At the DFT (r2SCAN) level, a neutral Co vacancy in RuIr3Co3 [P63/m] (28-atom cell) shows a density of states within about 0.4 eV of the Fermi level of 1.086 states/eV per atom, a spin polarisation near the Fermi level of 1.24 %, a net spin moment of the cell of 26.81 μB and a largest spin moment on one atom of 2.012 μB.

According to BEEF-vdW, As incorporated on the S sublattice (AsS) (site 3 of 3) in monoclinic Ta4MoS3Se7 [Cm, monoclinic] (substitution level 1/9) has a density of states within about 0.4 eV of the Fermi level of 0.553 states/eV per atom.

At the SG4 level, Ru incorporated on the Ir sublattice (RuIr) in tetragonal Ca4Ir [I41/amd, tetragonal] (substitution level 1/6) shows a density of states within about 0.4 eV of the Fermi level of 0.608 states/eV per atom.

At the hybrid DFT (HSE06) level, trigonal Zr2TaSiC4 [P3m1, trigonal] shows a density of states within about 0.4 eV of the Fermi level of 0.285 states/eV per atom.